Relaxed structures from a DFT study of SiH3(NMe2) adsorbed on β-Si3N4(0001) with 6.0 Cl and 6.0 NH per nm²

They can include metastable forms and reference structures, such as a clean host or a free molecule. Learned potentials proposed many of the starting structures, and made any amorphous part.

A slab (C2Cl9H36N61Si46), relaxed in r2SCAN+rVV10 with the first 60 atoms held:
154
Lattice="13.1581 0 0 -6.5791 11.3953 0 0 0 30" pbc="T T F"
H 10.907 0.976 5
H 6.859 1.361 5
H 1.971 1.461 5
H 4.328 4.775 5
H 0.28 5.159 5
H 8.55 5.26 5
H -2.251 8.573 5
H 6.859 8.957 5
H 1.971 9.058 5
H 4.546 1.866 5.36
H -0.657 2.727 5.36
H 9.268 3.005 5.359
H -2.033 5.664 5.36
H 5.922 6.525 5.36
H 2.689 6.803 5.359
H 4.546 9.463 5.36
H -0.657 10.323 5.36
H -3.89 10.602 5.359
N 8.772 0 6.197
Si 10.487 0.212 6.197
Si 7.731 1.379 6.197
Si 1.52 2.207 6.197
N -0.203 2.392 6.197
N 4.609 2.426 6.197
N 8.752 2.779 6.197
N 2.193 3.798 6.197
Si 3.908 4.011 6.197
Si 1.152 5.177 6.197
Si 8.099 6.006 6.197
N -1.97 6.225 6.197
N 6.376 6.191 6.197
N 2.173 6.577 6.197
N -4.386 7.597 6.197
Si -2.672 7.809 6.197
Si 7.731 8.975 6.197
Si 1.52 9.804 6.197
N -0.203 9.989 6.197
N 4.609 10.023 6.197
N -4.406 10.375 6.197
N 4.386 0 7.649
N 10.985 1.02 7.649
N 1.97 1.372 7.649
N 6.782 1.406 7.649
Si 5.059 1.591 7.649
Si -1.152 2.42 7.649
Si 9.251 3.586 7.649
N -2.193 3.799 7.649
N 4.406 4.818 7.649
N 0.203 5.205 7.649
N 8.549 5.171 7.649
Si -1.52 5.389 7.649
Si 5.427 6.218 7.649
Si 2.672 7.384 7.649
N 4.386 7.597 7.649
N -2.173 8.617 7.649
N 1.97 8.969 7.649
N 6.782 9.003 7.649
Si 5.059 9.188 7.649
Si -1.152 10.017 7.649
Si -3.908 11.183 7.649
N 8.772 0 9.105
Si 10.488 0.205 9.098
Si 7.736 1.384 9.098
Si 1.513 2.209 9.098
N -0.214 2.389 9.097
N 4.617 2.418 9.098
N 8.755 2.789 9.097
N 2.193 3.799 9.105
Si 3.909 4.003 9.098
Si 1.157 5.182 9.098
Si 8.092 6.008 9.098
N -1.962 6.217 9.098
N 6.364 6.187 9.098
N 2.176 6.588 9.098
N -4.386 7.597 9.105
Si -2.669 7.803 9.098
Si 7.736 8.981 9.098
Si 1.512 9.806 9.098
N -0.215 9.985 9.098
N 4.618 10.015 9.098
N -4.404 10.386 9.098
N 1.982 1.383 10.549
N 6.786 1.39 10.549
N 4.386 0 10.648
N 10.969 1.026 10.55
Si 5.069 1.587 10.559
Si -1.16 2.413 10.556
Si 9.249 3.597 10.556
N -2.193 3.799 10.646
N 4.389 4.824 10.551
N 0.207 5.188 10.551
N 8.561 5.182 10.551
Si -1.51 5.386 10.557
Si 5.419 6.212 10.557
Si 2.669 7.395 10.558
N 4.386 7.597 10.648
N -2.189 8.622 10.551
N 1.983 8.981 10.551
N 6.786 8.986 10.551
Si 5.07 9.185 10.558
Si -1.16 10.01 10.558
Si -3.909 11.193 10.558
N -0.142 2.394 11.92
N 4.577 2.479 11.924
N 8.723 2.724 11.92
N 6.437 6.19 11.922
N -2.001 6.277 11.922
N 2.142 6.524 11.923
N -0.142 9.989 11.923
N 4.58 10.078 11.923
N -4.435 10.32 11.922
Si 10.465 0.221 11.992
Si 7.735 1.356 11.991
Si 1.537 2.222 11.991
Si 3.885 4.017 11.992
Si 1.156 5.154 11.992
Si 8.116 6.02 11.993
Si -2.693 7.816 11.994
Si 7.736 8.952 11.993
Si 1.537 9.82 11.993
N 8.773 0 12.059
N 2.193 3.799 12.06
N -4.386 7.595 12.061
H 4.572 1.953 12.79
H -0.599 2.657 12.784
H 9.18 2.987 12.784
H -2.002 5.749 12.786
H 5.982 6.462 12.784
H 2.596 6.79 12.787
H 4.579 9.55 12.786
H -0.597 10.258 12.787
H -3.976 10.582 12.786
Cl 10.966 1.1 13.797
Cl 2.052 1.344 13.786
Cl 6.717 1.353 13.786
Cl 4.388 4.897 13.797
Cl 0.146 5.149 13.799
Cl 8.623 5.144 13.798
Cl -2.191 8.697 13.795
Cl 2.047 8.947 13.798
Cl 6.724 8.948 13.798
H -3.45 10.937 16.126
H -1.005 10.867 16.124
H 3.204 3.429 16.272
H 5.71 3.364 16.266
N 4.415 1.744 16.604
H 6.511 1.845 16.683
H 2.326 1.954 16.682
Si 4.367 0.036 16.78
C 3.227 2.53 16.896
C 5.641 2.468 16.894
H 3.189 2.847 17.948
H 5.696 2.787 17.945
H -2.225 10.936 18.191

A slab (C2Cl9H36N61Si46), relaxed in r2SCAN+rVV10 with the first 60 atoms held:
154
Lattice="13.1581 0 0 -6.5791 11.3953 0 0 0 30" pbc="T T F"
H 10.907 0.976 5
H 6.859 1.361 5
H 1.971 1.461 5
H 4.328 4.775 5
H 0.28 5.159 5
H 8.55 5.26 5
H -2.251 8.573 5
H 6.859 8.957 5
H 1.971 9.058 5
H 4.546 1.866 5.36
H -0.657 2.727 5.36
H 9.268 3.005 5.359
H -2.033 5.664 5.36
H 5.922 6.525 5.36
H 2.689 6.803 5.359
H 4.546 9.463 5.36
H -0.657 10.323 5.36
H -3.89 10.602 5.359
N 8.772 0 6.197
Si 10.487 0.212 6.197
Si 7.731 1.379 6.197
Si 1.52 2.207 6.197
N -0.203 2.392 6.197
N 4.609 2.426 6.197
N 8.752 2.779 6.197
N 2.193 3.798 6.197
Si 3.908 4.011 6.197
Si 1.152 5.177 6.197
Si 8.099 6.006 6.197
N -1.97 6.225 6.197
N 6.376 6.191 6.197
N 2.173 6.577 6.197
N -4.386 7.597 6.197
Si -2.672 7.809 6.197
Si 7.731 8.975 6.197
Si 1.52 9.804 6.197
N -0.203 9.989 6.197
N 4.609 10.023 6.197
N -4.406 10.375 6.197
N 4.386 0 7.649
N 10.985 1.02 7.649
N 1.97 1.372 7.649
N 6.782 1.406 7.649
Si 5.059 1.591 7.649
Si -1.152 2.42 7.649
Si 9.251 3.586 7.649
N -2.193 3.799 7.649
N 4.406 4.818 7.649
N 0.203 5.205 7.649
N 8.549 5.171 7.649
Si -1.52 5.389 7.649
Si 5.427 6.218 7.649
Si 2.672 7.384 7.649
N 4.386 7.597 7.649
N -2.173 8.617 7.649
N 1.97 8.969 7.649
N 6.782 9.003 7.649
Si 5.059 9.188 7.649
Si -1.152 10.017 7.649
Si -3.908 11.183 7.649
N 8.772 0 9.105
Si 10.489 0.205 9.099
Si 7.736 1.384 9.098
Si 1.512 2.209 9.098
N -0.215 2.389 9.098
N 4.617 2.418 9.098
N 8.755 2.79 9.098
N 2.193 3.798 9.105
Si 3.909 4.003 9.098
Si 1.157 5.182 9.098
Si 8.091 6.008 9.099
N -1.961 6.217 9.098
N 6.365 6.186 9.098
N 2.176 6.588 9.098
N -4.386 7.597 9.105
Si -2.669 7.802 9.098
Si 7.736 8.981 9.098
Si 1.513 9.806 9.098
N -0.214 9.985 9.098
N 4.618 10.016 9.098
N -4.403 10.387 9.097
N 4.39 4.823 10.55
N 1.982 8.98 10.549
N 6.786 8.987 10.549
N 4.386 0 10.646
N 10.968 1.025 10.551
N 1.983 1.383 10.551
N 6.786 1.39 10.55
Si 5.07 1.586 10.556
Si -1.161 2.413 10.558
Si 9.248 3.597 10.558
N -2.194 3.799 10.648
N 0.207 5.188 10.552
N 8.56 5.182 10.552
Si -1.51 5.386 10.558
Si 5.419 6.212 10.557
Si 2.67 7.395 10.557
N 4.386 7.597 10.646
N -2.189 8.622 10.551
Si 5.069 9.185 10.558
Si -1.16 10.009 10.557
Si -3.909 11.193 10.557
N -0.142 2.393 11.923
N 4.578 2.478 11.921
N 8.72 2.726 11.923
N 6.436 6.192 11.923
N -2 6.278 11.923
N 2.145 6.522 11.922
N -0.141 9.989 11.922
N 4.576 10.075 11.923
N -4.435 10.321 11.921
Si 10.465 0.219 11.994
Si 7.735 1.356 11.993
Si 1.537 2.221 11.993
Si 3.886 4.016 11.99
Si 1.157 5.155 11.993
Si 8.115 6.022 11.993
Si -2.693 7.817 11.993
Si 7.735 8.954 11.992
Si 1.538 9.819 11.992
N 8.772 0.001 12.059
N 2.193 3.798 12.061
N -4.386 7.597 12.06
H 4.576 1.95 12.785
H -0.6 2.65 12.787
H 9.181 2.987 12.786
H -2.002 5.75 12.787
H 5.982 6.478 12.782
H 2.601 6.79 12.786
H 4.571 9.546 12.787
H -0.598 10.254 12.785
H -3.979 10.585 12.785
Cl 10.967 1.097 13.798
Cl 2.045 1.347 13.797
Cl 6.723 1.35 13.797
Cl 4.392 4.893 13.794
Cl 8.621 5.15 13.8
Cl 0.15 5.155 13.8
Cl -2.192 8.696 13.797
Cl 2.056 8.944 13.789
Cl 6.716 8.947 13.787
H 5.678 6.444 15.961
H 3.174 6.501 15.954
N 4.461 8.069 16.512
H 5.729 10.335 16.459
H 3.281 10.382 16.467
H 6.55 7.854 16.568
H 2.364 7.952 16.556
C 3.235 7.309 16.692
C 5.649 7.253 16.7
Si 4.495 9.72 17.003
H 5.688 6.792 17.698
H 3.168 6.851 17.69
H 4.505 9.925 18.485

A slab (C2Cl9H36N61Si46), relaxed in r2SCAN+rVV10 with the first 60 atoms held:
154
Lattice="13.1581 0 0 -6.5791 11.3953 0 0 0 30" pbc="T T F"
H 10.907 0.976 5
H 6.859 1.361 5
H 1.971 1.461 5
H 4.328 4.775 5
H 0.28 5.159 5
H 8.55 5.26 5
H -2.251 8.573 5
H 6.859 8.957 5
H 1.971 9.058 5
H 4.546 1.866 5.36
H -0.657 2.727 5.36
H 9.268 3.005 5.359
H -2.033 5.664 5.36
H 5.922 6.525 5.36
H 2.689 6.803 5.359
H 4.546 9.463 5.36
H -0.657 10.323 5.36
H -3.89 10.602 5.359
N 8.772 0 6.197
Si 10.487 0.212 6.197
Si 7.731 1.379 6.197
Si 1.52 2.207 6.197
N -0.203 2.392 6.197
N 4.609 2.426 6.197
N 8.752 2.779 6.197
N 2.193 3.798 6.197
Si 3.908 4.011 6.197
Si 1.152 5.177 6.197
Si 8.099 6.006 6.197
N -1.97 6.225 6.197
N 6.376 6.191 6.197
N 2.173 6.577 6.197
N -4.386 7.597 6.197
Si -2.672 7.809 6.197
Si 7.731 8.975 6.197
Si 1.52 9.804 6.197
N -0.203 9.989 6.197
N 4.609 10.023 6.197
N -4.406 10.375 6.197
N 4.386 0 7.649
N 10.985 1.02 7.649
N 1.97 1.372 7.649
N 6.782 1.406 7.649
Si 5.059 1.591 7.649
Si -1.152 2.42 7.649
Si 9.251 3.586 7.649
N -2.193 3.799 7.649
N 4.406 4.818 7.649
N 0.203 5.205 7.649
N 8.549 5.171 7.649
Si -1.52 5.389 7.649
Si 5.427 6.218 7.649
Si 2.672 7.384 7.649
N 4.386 7.597 7.649
N -2.173 8.617 7.649
N 1.97 8.969 7.649
N 6.782 9.003 7.649
Si 5.059 9.188 7.649
Si -1.152 10.017 7.649
Si -3.908 11.183 7.649
N 8.772 0 9.104
Si 10.488 0.205 9.098
Si 7.736 1.384 9.097
Si 1.513 2.209 9.098
N -0.214 2.388 9.098
N 4.617 2.418 9.098
N 8.755 2.789 9.097
N 2.193 3.798 9.105
Si 3.909 4.004 9.098
Si 1.157 5.182 9.098
Si 8.092 6.008 9.098
N -1.962 6.217 9.097
N 6.364 6.187 9.098
N 2.176 6.588 9.098
N -4.386 7.597 9.105
Si -2.67 7.803 9.098
Si 7.736 8.981 9.099
Si 1.512 9.806 9.098
N -0.215 9.985 9.098
N 4.618 10.015 9.098
N -4.404 10.387 9.098
N 6.786 1.389 10.548
N 4.386 0 10.648
N 10.969 1.025 10.55
N 1.983 1.384 10.551
Si 5.07 1.587 10.558
Si -1.16 2.413 10.557
Si 9.249 3.596 10.557
N -2.193 3.798 10.646
N 4.388 4.825 10.55
N 0.206 5.188 10.55
N 8.562 5.181 10.55
Si -1.51 5.385 10.557
Si 5.419 6.212 10.557
Si 2.669 7.396 10.558
N 4.386 7.597 10.648
N -2.19 8.622 10.551
N 1.983 8.981 10.551
N 6.786 8.986 10.552
Si 5.07 9.185 10.558
Si -1.16 10.01 10.558
Si -3.909 11.193 10.559
N -0.142 2.392 11.922
N 4.579 2.481 11.923
N 8.722 2.724 11.92
N 6.437 6.189 11.922
N -2.003 6.276 11.921
N 2.141 6.525 11.923
N -0.142 9.988 11.923
N 4.58 10.078 11.923
N -4.436 10.322 11.924
Si 10.464 0.22 11.992
Si 7.733 1.356 11.991
Si 1.537 2.223 11.993
Si 3.885 4.018 11.991
Si 1.155 5.155 11.992
Si 8.116 6.02 11.992
Si -2.693 7.815 11.993
Si 7.736 8.953 11.994
Si 1.537 9.82 11.993
N 8.772 0 12.057
N 2.193 3.799 12.06
N -4.387 7.596 12.061
H 4.584 1.954 12.788
H -0.599 2.656 12.786
H 9.179 2.986 12.784
H -2.001 5.749 12.785
H 5.981 6.461 12.784
H 2.595 6.791 12.787
H 4.577 9.549 12.786
H -0.597 10.256 12.787
H -3.974 10.582 12.787
Cl 10.963 1.1 13.798
Cl 6.722 1.342 13.79
Cl 2.05 1.351 13.797
Cl 4.384 4.9 13.796
Cl 0.144 5.15 13.797
Cl 8.622 5.145 13.799
Cl -2.189 8.691 13.795
Cl 2.047 8.949 13.799
Cl 6.724 8.946 13.798
H -2.676 11.288 15.843
H 5.709 3.257 16.161
H -0.574 10.126 16.308
H 4.171 2.409 16.357
H 7.791 2.098 16.621
N 5.874 1.268 16.798
C 5.169 2.533 16.783
Si -1.529 11.163 16.779
H 7.754 0.414 17.155
C 7.248 1.377 17.244
H 5.061 2.968 17.787
H -2.078 10.703 18.09
H 7.326 1.711 18.288

A slab (C2Cl9H36N61Si46), relaxed in r2SCAN+rVV10 with the first 60 atoms held:
154
Lattice="13.1581 0 0 -6.5791 11.3953 0 0 0 30" pbc="T T F"
H 10.907 0.976 5
H 6.859 1.361 5
H 1.971 1.461 5
H 4.328 4.775 5
H 0.28 5.159 5
H 8.55 5.26 5
H -2.251 8.573 5
H 6.859 8.957 5
H 1.971 9.058 5
H 4.546 1.866 5.36
H -0.657 2.727 5.36
H 9.268 3.005 5.359
H -2.033 5.664 5.36
H 5.922 6.525 5.36
H 2.689 6.803 5.359
H 4.546 9.463 5.36
H -0.657 10.323 5.36
H -3.89 10.602 5.359
N 8.772 0 6.197
Si 10.487 0.212 6.197
Si 7.731 1.379 6.197
Si 1.52 2.207 6.197
N -0.203 2.392 6.197
N 4.609 2.426 6.197
N 8.752 2.779 6.197
N 2.193 3.798 6.197
Si 3.908 4.011 6.197
Si 1.152 5.177 6.197
Si 8.099 6.006 6.197
N -1.97 6.225 6.197
N 6.376 6.191 6.197
N 2.173 6.577 6.197
N -4.386 7.597 6.197
Si -2.672 7.809 6.197
Si 7.731 8.975 6.197
Si 1.52 9.804 6.197
N -0.203 9.989 6.197
N 4.609 10.023 6.197
N -4.406 10.375 6.197
N 4.386 0 7.649
N 10.985 1.02 7.649
N 1.97 1.372 7.649
N 6.782 1.406 7.649
Si 5.059 1.591 7.649
Si -1.152 2.42 7.649
Si 9.251 3.586 7.649
N -2.193 3.799 7.649
N 4.406 4.818 7.649
N 0.203 5.205 7.649
N 8.549 5.171 7.649
Si -1.52 5.389 7.649
Si 5.427 6.218 7.649
Si 2.672 7.384 7.649
N 4.386 7.597 7.649
N -2.173 8.617 7.649
N 1.97 8.969 7.649
N 6.782 9.003 7.649
Si 5.059 9.188 7.649
Si -1.152 10.017 7.649
Si -3.908 11.183 7.649
N 8.772 0 9.105
Si 10.488 0.206 9.098
Si 7.736 1.384 9.098
Si 1.513 2.209 9.098
N -0.214 2.389 9.097
N 4.618 2.418 9.098
N 8.755 2.789 9.097
N 2.193 3.799 9.104
Si 3.909 4.003 9.099
Si 1.157 5.182 9.098
Si 8.091 6.008 9.098
N -1.961 6.217 9.098
N 6.364 6.187 9.098
N 2.176 6.588 9.098
N -4.386 7.597 9.105
Si -2.669 7.803 9.098
Si 7.736 8.981 9.098
Si 1.512 9.806 9.098
N -0.215 9.985 9.098
N 4.617 10.015 9.098
N -4.403 10.386 9.098
N 1.982 1.383 10.549
N 6.785 8.985 10.55
N 4.386 0 10.648
N 10.969 1.026 10.55
N 6.786 1.39 10.551
Si 5.069 1.587 10.559
Si -1.16 2.414 10.557
Si 9.25 3.597 10.556
N -2.193 3.799 10.646
N 4.389 4.823 10.552
N 0.207 5.188 10.55
N 8.562 5.182 10.55
Si -1.509 5.386 10.557
Si 5.418 6.211 10.558
Si 2.669 7.395 10.558
N 4.385 7.596 10.649
N -2.19 8.622 10.551
N 1.982 8.981 10.552
Si 5.069 9.184 10.557
Si -1.16 10.01 10.558
Si -3.91 11.194 10.558
N -0.142 2.394 11.92
N 4.579 2.479 11.924
N 8.725 2.725 11.921
N 6.437 6.188 11.923
N -2 6.278 11.922
N 2.14 6.524 11.923
N -0.142 9.99 11.924
N 4.579 10.077 11.922
N -4.438 10.32 11.922
Si 10.466 0.22 11.992
Si 7.737 1.357 11.992
Si 1.537 2.22 11.993
Si 3.885 4.017 11.994
Si 1.156 5.153 11.992
Si 8.116 6.019 11.993
Si -2.694 7.817 11.993
Si 7.735 8.951 11.99
Si 1.537 9.82 11.993
N 8.773 0 12.06
N 2.193 3.798 12.059
N 8.772 7.595 12.06
H 4.572 1.951 12.787
H -0.598 2.658 12.784
H 9.181 2.99 12.785
H -2.001 5.75 12.786
H 5.979 6.449 12.787
H 2.6 6.786 12.786
H 4.573 9.547 12.784
H -0.598 10.261 12.787
H -3.987 10.59 12.788
Cl 10.97 1.097 13.798
Cl 2.049 1.342 13.788
Cl 6.726 1.357 13.794
Cl 4.386 4.896 13.799
Cl 0.144 5.146 13.798
Cl 8.627 5.146 13.797
Cl -2.194 8.698 13.796
Cl 2.048 8.947 13.798
Cl 6.719 8.942 13.794
H -1.635 10.988 15.928
H 4.51 1.992 16.138
H -5.422 10.292 16.337
H -3.777 9.666 16.493
H 0.739 1.27 16.624
Si 4.299 0.652 16.744
N 2.613 0.343 16.763
C -4.485 10.391 16.898
H 2.082 2.358 16.991
C 1.675 1.364 17.187
H -4.692 10.12 17.944
H 4.973 0.658 18.078
H 1.432 1.296 18.257
